First-principles data

[PBE] CuPt-ordered In0.5Ga0.5Sb (space group R3m), (0001) biaxial strain, ε = -1.6%: computed band gap = 0.00 eV [observed: unstrained In0.5Ga0.5Sb (alloy, F-43m): band gap = 0.34 eV]
[PBEsol] cadmium sulfide (space group P63mc), fixed CdSe cell: hole mass (harmonic mean over directions) = 0.294 m_e [observed: unstrained CdS (P63mc): hole mass = 0.8 m_e (density-of-states)]